Al₆PSb₅ (Pm, no. 6) / r²SCAN / electron effective mass 0.22 m_0